First-principles data

AlMe2Cl adsorbed on hydroxylated wurtzite ZnO(0001), with 5.6 bridging OH per nm², intact molecule, surface coverage 0.92 nm^-2 by rev-vdW-DF2//r2SCAN+rVV10 (remark: not checked against measurements; the slab has an unscreened polarization field; counts from the monomer, though the vapour can be largely dimers; at best metastable, as a reacted form is lower in r2SCAN+rVV10; a bond of the surface opens) => adsorption energy, negative when adsorption is favourable -2.78 eV
CF₃/anatase-TiO₂(101), clean surface, intact molecule, surface coverage 0.86 nm^-2 by RPBE-D3//r2SCAN+rVV10 (remark: not checked against measurements; a self-trapped state could be lower; the gap nearly closes, so it's sensitive to the cell and method) => adsorption energy, negative when adsorption is favourable -1.80 eV
HF on H-precovered Co(0001) at one monolayer, H in fcc hollows, intact molecule, surface coverage 1.19 nm^-2 by r2SCAN+rVV10 (remark: not checked against measurements) => adsorption energy, negative when adsorption is favourable -0.15 eV
Ni(dmap)2 adsorbed on Ni-terminated δ-Ni2Si(100) (axes b < a < c) precovered with 5.1 I per nm², 1.57 nm² cell, dmap: 1-dimethylamino-2-propoxide by r2SCAN+rVV10//rev-vdW-DF2 (remark: the same calculation in rev-vdW-DF2 missed its lab check on clean surfaces) => surface binding energy of the adsorbate, E_b (negative if bound) -1.30 eV